First-principles data

crystal	case	functional	remark	result
bare (-111)-oriented monoclinic HfO2 surface	one impact of a neutral 5 eV O atom, incident along the normal, aimed at a point 0.1 Å from the highest Hf atom, on a line that passes 1.69 Å from O at the top and 0.10 Å from Hf 0.9 Å below the top, slab at 0 K, depths below the host's highest atom, negative above it	r2SCAN molecular dynamics	the total energy wasn't well conserved; one trajectory, not a mean	projectile kinetic energy at 55 fs 2.80 eV; projectile kinetic energy at 66.8 fs 1.85 eV; projectile kinetic energy at 80 fs 1.98 eV; projectile kinetic energy at 93 fs 1.89 eV
bare Pt(111)	one impact of a neutral 4 eV Xe atom, incident at 45° from the normal, on a line that passes 1.59 Å from Pt at the top and 1.69 Å from Pt at the top, slab at 0 K, depths below the host's highest atom, negative above it	r2SCAN molecular dynamics	one trajectory, not a mean	projectile kinetic energy at 1.3 fs 4.07 eV; projectile kinetic energy at 27.2 fs 4.10 eV; projectile kinetic energy at 53.6 fs 4.11 eV; projectile kinetic energy at 80.2 fs 3.97 eV; projectile kinetic energy at 107.7 fs 3.50 eV; projectile kinetic energy at 137.3 fs 2.35 eV
(0001) facet of a graphite crystal	one impact of a neutral 14 eV Ar atom, incident angle 45° (0° = normal), undeflected path 1.42 Å from one C and 0.43 Å from a second, both in the top layer, sample at 0 K, depths referenced to the topmost host atom, negative outward	r2SCAN molecular dynamics	one trajectory, not a mean	projectile kinetic energy at 47.4 fs 5.78 eV; projectile kinetic energy at 59.7 fs 5.92 eV; projectile kinetic energy at 71.8 fs 5.98 eV; projectile kinetic energy at 83.9 fs 6.05 eV; projectile kinetic energy at 107.9 fs 6.07 eV; projectile kinetic energy at 119.9 fs 6.07 eV
bare Si(100), with buckled dimers (p(2×2))	one impact of a neutral 15 eV Ar atom, incident along the normal, aimed at a point 0.1 Å from the middle of the widest gap between the top atoms, on a line that passes 2.00 Å from Si 1.4 Å below the top and 0.10 Å from Si 2.7 Å below the top, slab at 0 K, depths below the host's highest atom, negative above it	r2SCAN molecular dynamics	one trajectory, not a mean	projectile kinetic energy at 1.3 fs 15.03 eV; projectile kinetic energy at 8.9 fs 14.98 eV; projectile kinetic energy at 16.6 fs 14.70 eV; projectile kinetic energy at 24.4 fs 13.59 eV; projectile kinetic energy at 32.8 fs 10.21 eV; projectile kinetic energy at 46.5 fs 2.66 eV
bare W(100) surface	one impact of a neutral 25 eV He atom, incident along the normal, on a line that passes 0.35 Å from W 1.5 Å below the top and 1.87 Å from W 3.1 Å below the top, slab at 0 K, depths below the host's highest atom, negative above it	r2SCAN molecular dynamics	one trajectory, not a mean	projectile kinetic energy at 0.4 fs 24.89 eV; projectile kinetic energy at 2.3 fs 24.63 eV; projectile kinetic energy at 4.1 fs 24.01 eV; projectile kinetic energy at 6.1 fs 22.77 eV; projectile kinetic energy at 8.1 fs 21.07 eV; projectile kinetic energy at 10.2 fs 9.83 eV